Calculated properties

[r²SCAN] Hg3S2Se (P-3m1): near-Fermi-level density of states (DOS, window half-width ≈ 0.2 eV) = 0.383 states/eV per atom
[PW91] Si8C5Ge3 (Pm), at 5 GPa: near-Fermi-level density of states (DOS, window half-width ≈ 0.4 eV) = 0.180 states/eV per atom
[PBEsol] Ba3TaTi2O9 (Cmmm): min. optical phonon freq. at Γ (imag. as negative) = 90.45 cm-1
[PET-MAD-S 1.6+D3(BJ) (machine-learned potential)] Al2TeSe (R3m): K0 = 26 GPa
[PBE+D3(BJ)] ordered AlP0.8As0.2 (I-4), under uniaxial strain of +2.4% in the [001] direction, other dimensions fixed: elastic strain energy = 4.615 meV atom⁻¹, stress along the uniaxial loading direction (positive for tension) = 2.984 GPa
[GFN1-xTB (tight binding)] Ti5CN4 (I4/m), +0.8% biaxial strain in the (001) plane: elastic strain energy = 1.683 meV atom⁻¹, average in-plane stress (tensile positive) = 3.057 GPa
[LAK] InGa2BN4 (P3m1), P = 8 GPa: harmonic mean of the directional hole effective masses = 0.621 m₀
[r²SCAN] Ge3C (P2/m), -1.2% biaxial strain in the (001) plane: cell parameter a = 5.938 angstrom, lattice parameter b = 3.573 angstrom, c = 6.513 angstrom, volumetric mass density = 5.527 g/cc, mean NN distance = 2.010 angstrom, smallest first-neighbour distance of carbon = 1.512 angstrom
[r2SCAN+D3(BJ)] cubic SrCl2: ⟨ε∞⟩ = 2.790, static refractive index n(0) averaged over directions = 1.670, refractive index difference ne − no = 0.000 [observed: electronic permittivity 2.86 (single crystal, 300 K, from classical oscillator fit to measured reflectivity, far-infrared reflectivity), refractive index 1.65 (at 589 nm)]
[PBEsol] Pt7Au (Fm-3m): E_form = 0.03 eV atom⁻¹
[PBEsol] LaEuP2O8 (I-4m2), (110) in-plane biaxial strain of -2%: strain perpendicular to the (110) plane = 3.042 %
[LDA] TaNb2P3 (P-6m2): E_form = -1.09 eV atom⁻¹